Computed values

an optimally tuned hybrid (PBE-based) predicts that Mg3SiTe in P63mc has a tuned share of exact exchange at short range of 23.5 % and a spread of the Wannier function that it's tuned on of 4.25 Å².
an optimally tuned hybrid (PBE-based) gives W3PoTe12O48 in No. 2 a tuned share of exact exchange at short range of 25.3 % and a spread of the Wannier function that it's tuned on of 0.84 Å².
an optimally tuned hybrid (PBE-based) gives LaCuTe2 (lanthanum copper telluride) in No. 14 a tuned share of exact exchange at short range of 29.1 % and a spread of the Wannier function that it's tuned on of 3.70 Å².
an optimally tuned hybrid (PBE-based) predicts that CdLi4Ge2Te2Se5 in No. 9 has a tuned share of exact exchange at short range of 35.7 % and a spread of the Wannier function that it's tuned on of 2.86 Å².
an optimally tuned hybrid (PBE-based) predicts that orthorhombic antiperovskite Sr3SiO has a tuned share of exact exchange at short range of 22.6 % and a spread of the Wannier function that it's tuned on of 4.87 Å².
an optimally tuned hybrid (PBE-based) gives SnPbBaTeSe2 in No. 156 a tuned share of exact exchange at short range of 23.5 % and a spread of the Wannier function that it's tuned on of 5.80 Å².
an optimally tuned hybrid (PBE-based) gives SiOSe in No. 62 a tuned share of exact exchange at short range of 43.2 % and a spread of the Wannier function that it's tuned on of 2.18 Å².
an optimally tuned hybrid (PBE-based) gives RbPSeS2 in No. 71 a tuned share of exact exchange at short range of 33.5 % and a spread of the Wannier function that it's tuned on of 4.13 Å².
an optimally tuned hybrid (PBE-based) predicts that Rb2HgCd2Te4 in Ibam has a tuned share of exact exchange at short range of 31.3 % and a spread of the Wannier function that it's tuned on of 3.64 Å².
an optimally tuned hybrid (PBE-based) predicts that Hf3Sr8Ge5O24 in No. 88 has a tuned share of exact exchange at short range of 30.0 % and a spread of the Wannier function that it's tuned on of 1.10 Å².
an optimally tuned hybrid (PBE-based) predicts that PbBe4TiO7 in F-43m has a tuned share of exact exchange at short range of 25.6 % and a spread of the Wannier function that it's tuned on of 1.27 Å².
an optimally tuned hybrid (PBE-based) predicts that beta-zinc pyrovanadate has a tuned share of exact exchange at short range of 20.4 % and a spread of the Wannier function that it's tuned on of 1.00 Å².
an optimally tuned hybrid (PBE-based) gives SnCd3P2Se2 in No. 115 a tuned share of exact exchange at short range of 21.3 % and a spread of the Wannier function that it's tuned on of 3.68 Å².
an optimally tuned hybrid (PBE-based) predicts that CaC2-type barium dioxide has a tuned share of exact exchange at short range of 34.6 % and a spread of the Wannier function that it's tuned on of 1.80 Å².
an optimally tuned hybrid (PBE-based) predicts that Bi3SbS6 in No. 11 has a tuned share of exact exchange at short range of 18.9 % and a spread of the Wannier function that it's tuned on of 3.43 Å².
an optimally tuned hybrid (PBE-based) gives MgCdTe2 in I-42d a tuned share of exact exchange at short range of 40.5 % and a spread of the Wannier function that it's tuned on of 3.01 Å².